DFT results

crystal; space group; system; method; remark; E_surf [J/m2]
PbMgGa2N4; I-42m; (110) surface; r2SCAN; -; 1.67
Zn3MoN4; Pmn21; (110) surface; r2SCAN; -; 1.03
(121)-oriented YScO3 surface; Pnma, No. 62; -; r2SCAN; -; 1.35
(10-14)-oriented Sc3Co8Sn surface; R3m, No. 160; -; r2SCAN; -; 1.96
(0001)-oriented Hf5CuSn3 surface; P63/mcm, No. 193; -; PBEsol; -; 1.77
(100)-oriented Sr2Nb5O9 surface; P4/mmm, No. 123; -; r2SCAN; -; 1.33
(103)-oriented TiWP2 surface; Imm2, No. 44; -; r2SCAN; -; 2.10
Ag3Zr2F14; C2/m; (112) surface; r2SCAN; may be polar; 0.44
(10-10)-oriented Ti2InC MAX phase surface; -; -; r2SCAN; -; 1.87
(110)-oriented TlSe-type TlInS2 surface; -; -; r2SCAN+rVV10; may be polar; 0.81
Fe5Ge; P-3m1; (10-12) surface; r2SCAN; -; 2.16
(011)-oriented Ta3AlC surface; Cmcm, No. 63; -; r2SCAN; -; 2.77
Mn7F16; R-3; (10-11) surface; r2SCAN+U; -; 0.51
ZrNiGa; P-62c; (0001) surface, no spin; r2SCAN; -; 2.14
(102)-oriented ordered MgSn0.5Si0.5N2 surface; I-42m, No. 121; -; r2SCAN+rVV10; -; 2.10
(100)-oriented V7W2Mo2 surface; C2/m, No. 12; -; r2SCAN; -; 3.15